DFT results

HSE06 gives HfZrTi2N4 (space group R-3m) a calculated band gap Eg of 0.00 eV.

MS-B86bl predicts that a Nb(Ti) center (site 1 of 3) in Fe₄RuTi₅ (space group P4/mmm) (1 in 20) (remark: doubtful: it includes the strain energy of another functional's geometry) has a ΔE_sub of 0.85 eV.

r2SCAN+SOC predicts that a W(Mo)× center in Mo₂W₃Nb₂ (space group R3̄m) (28-atom cell, from the pure elements) has an E_form of 0.12 eV.

r2SCAN gives Sr3In11 (space group C2/m) a density of electronic states g(E) within roughly 0.4 eV on either side of the Fermi level of 0.355 states/eV per atom.

HSE06 predicts that a Ti(Al) center in BiAlMg₂O₆ (space group R3) (1 in 4) has a calculated widest DOS gap near the Fermi level EF of 2.625 eV and a calculated energy gap between occupied and unoccupied states of 0.000 eV.

HSE06 gives a Va(Pt)× center (5-fold site) in Pt₃RuCa₂Si₄ (space group P4̄m2) (30-atom cell) a density of electronic states g(E) within roughly 0.4 eV on either side of the Fermi level of 0.287 states/eV per atom.

LDA predicts that a freestanding sheet of GaSF (space group R3m) (2 layers) (remark: doubtful) has an ionization energy of 4.03 eV.

r2SCAN gives RhY₂Si₂ (010) (space group C2/m) (6.3 Å film) an E_vac − EF of 3.74 eV.

LDA predicts that Sn₆CuAu₅ (101̄0) (space group P3̄1m) (19.3 Å film) has an E_vac − EF of 4.57 eV.

GAM gives In₅Au₃Sb (100) (space group Imm2) (9.3 Å film) a density of electronic states g(E) within roughly 0.2 eV on either side of the Fermi level of 0.420 states/eV per atom.

M05-2X gives Ca2Ga2O5 (space group Ima2) a calculated widest DOS gap near the Fermi level EF of 7.590 eV and a calculated energy gap between occupied and unoccupied states of 7.590 eV.

vdW-DF2 gives a Va(Pt)× center in Ag₅Pt₃ (space group R3̄m) (32-atom cell) a density of electronic states g(E) within roughly 0.4 eV on either side of the Fermi level of 0.432 states/eV per atom.

rev-vdW-DF2 predicts that Au (space group Fm-3m) has a density of electronic states g(E) within roughly 0.2 eV on either side of the Fermi level of 0.282 states/eV per atom and a Fermi velocity averaged over the Fermi surface of 13.49 10⁵ m/s.

r2SCAN predicts that CdO (110) (space group I4/mcm) (10.8 Å film) has an electron affinity χ of 4.49 eV.

WC gives AuPt (001) (space group P4/nmm) (8.1 Å film) a density of electronic states g(E) within roughly 0.2 eV on either side of the Fermi level of 1.112 states/eV per atom.

r2SCAN predicts that ZnMgO₂ (100) (space group P4̄m2) (11.3 Å film) has a surface energy of 1.33 J/m^2.

vdW-DF3-opt2 gives La₄Ba₂As₃N₂ (101) (space group I4/mmm) (9.5 Å film) a calculated band gap Eg of 0.00 eV.

HSE06 gives Mg2La (space group P63/mmc) a density of electronic states g(E) within roughly 0.4 eV on either side of the Fermi level of 0.812 states/eV per atom.

vdW-DF3-opt2 predicts that CuSr₂O₃ (space group Immm) has a density of electronic states g(E) within roughly 0.4 eV on either side of the Fermi level of 0.129 states/eV per atom.

PBEsol predicts that the (110) surface of Ti3Co2Cu (space group P4/mmm) (6.3 Å film) has a surface energy of 1.96 J/m^2.

r2SCAN gives a thin (100)-oriented layer of PtNb (about 9 Å thick, with Ta for the outermost Nb) an E_vac − EF of 4.91 eV.

AM05 gives beta-cristobalite SiO2 (space group I-42d) (remark: doubtful: it includes the strain energy of another functional's geometry) a heat of formation of -2.78 eV/atom. In the lab, SiO2 (α quartz, P3121) shows a formation enthalpy of -910 kJ/mol, or -3.14 eV/atom (298 K).

HSE06 gives Ba4CaAg (space group P4/mmm) a calculated band gap Eg of 0.00 eV.

HSE06 predicts that Al₃Ag (110) (space group P4/nmm) (8.1 Å film) has a calculated band gap Eg of 0.00 eV.

r2SCAN+D3(BJ) gives a Va(Zr)× center in vacancy-ordered double perovskite ZrRb₂Cl₆ (space group Fm3̄m) (36-atom cell, from the pure elements) an E_form of 14.79 eV.

PBEsol predicts that a Cl(O) center (site 2 of 4) in AlSc₃O₆ (space group Cmc2₁) (1 in 24) has a unit-cell parameter a of 8.315 Å, a cell length b of 10.47 Å, a lattice parameter c of 5.099 Å, an average distance from the dopant site to its nearest neighbor of 2.214 Å and a change in cell volume per atom of 3.438 %.

SG4 predicts that Sc2SbSe (space group Pnma) has a density of electronic states g(E) within roughly 0.4 eV on either side of the Fermi level of 0.509 states/eV per atom.

PBEsol gives an Al(Sn) center (5-fold site) in Sn₃Au₈Ba₃ (space group P1̄) (1 in 6) a ΔE_sub of -0.09 eV.

r2SCAN gives Pd₃Se (space group Cmcm) an atomic volume of 16.7 Å³ per atom.

HSEsol predicts that a thin (100)-oriented layer of Pd₂BaSb₂ (about 7 Å thick, with Ni for the outermost Pd) has a density of electronic states g(E) within roughly 0.2 eV on either side of the Fermi level of 0.472 states/eV per atom.

PBEsol predicts that Ag₃Mg₄Ge (space group R3̄m) has a density of electronic states g(E) within roughly 0.4 eV on either side of the Fermi level of 0.283 states/eV per atom.

WC predicts that Al₆Zn₂Sr (space group P4/mmm) has a density of electronic states g(E) within roughly 0.4 eV on either side of the Fermi level of 0.413 states/eV per atom.